Calculated properties

SrCaSi2F12 in R-3, No. 148 by HSE06 hybrid DFT => calculated E_g 9.93 eV
BaGa5Si3 in Pm by r2SCAN meta-GGA => formation energy -0.24 eV atom⁻¹